First-principles data

HSE06 run on C₈H₂Mn₂O₆(112̄0) in R3̄, #148, terminated by MnO over O, from the bulk band edges finished: ionization potential (IP) = 5.37 eV
r²SCAN+U run on NaMnF₄(101̄) in P2₁/c, #14, terminated by F over F and NaMn finished: sphere-integrated magnetisation of the outermost manganese atoms = 3.21 μB
r²SCAN run on thallium(III) fluoride(100) in Pnma, #62, terminated by F over 2 F, Tl and F finished: E_surf = 0.69 J m⁻²
r²SCAN with HSE06 band edges run on GaPSeS3 in P1, N on Se's site (remark: further charges may be stable) finished: N_unpaired (q = 0) = 1, N_unpaired (q = -1) = 0.00
r²SCAN run on K2CdCr2O8·2H2O in P-1, (01-1) surface, ending in KH over O finished: shift of the outer H atoms toward the vacuum, relative to the slab midplane = -0.85 Å, shift of the outer K atoms toward the vacuum, relative to the slab midplane = -0.51 Å
r²SCAN+rVV10 with HSE06 band edges run on MgCd2ZnSe4 in I-4, In on Cd's site, site 2b at 0 0 0.5 finished: charge-state transition level (+/0) referenced to the VBM = 2.20 eV, charge-state transition level (+/0) under the CBM = 0.03 eV
r²SCAN run on MoRu₇(101̄1) in P6̄m2, #187, terminated by 2 Ru over 2 Ru and MoRu finished: electron work function = 4.53 eV
r²SCAN run on La3AlCrS7 in P21, (100) surface, ending in La over LaS2, from the bulk band edges finished: electron affinity χ = 2.29 eV
r²SCAN run on Ba₂Cu₂CoO₂S₂(105) in I4/mmm, #139, terminated by half a layer of O over Cu, from the bulk band edges finished: ionization potential (IP) = 3.58 eV
r²SCAN+rVV10 with HSE06 band edges run on KNaTe in Pnma, Te vacancy (remark: further charges may be stable) finished: photoluminescence linewidth at room temperature for recombination of a conduction-band electron with the defect in charge state +2 = 0.41 eV
r²SCAN run on ZrRh3B in Pm-3m, (111) surface, ending in B over ZrRh3 finished: electron work function = 4.79 eV
r²SCAN on a learned potential's paths run on wolframite-type magnesium tungstate, V_Mg migration, ion charge: 2, path: the easiest finished: migration energy barrier = 1.63 eV